Sc₂CuO₄ (space group C2/c)
functional: r2SCAN
E_f: -2.9 eV/atom